First-principles data

Task: estimate the HSE06 on r²SCAN geometries result for an O atom (bonded to 2 In, 1 Ga and 1 Zn; 3.26 Å from the defect) at an O vacancy holding one H (charge +1; as H on metal; the missing O was bonded to 3 In and 1 Ga; nearest metals In at 1.9 Å, In at 2.1 Å, Ga at 2.4 Å, In at 2.4 Å and Ga at 3.3 Å) in InGaZnO$_{4}$ in the amorphous state (remark: such values missed their lab check; a learned potential made the glass; includes a lasting rearrangement of the glass).
Answer: nuclear quadrupole coupling constant C_Q of ¹⁷O 1.54 MHz